Calculated properties

Formula & Case & Functional & Remark & Energy relative to the polar Pca21 film [meV per formula unit] \\
\hline
HfO2 in the polar orthorhombic Pca2_1 phase & on a (011) polar-phase template at +1% epitaxial strain, each phase in its own minimum-energy orientation & PBEsol & not checked against measurements & 0.0 \\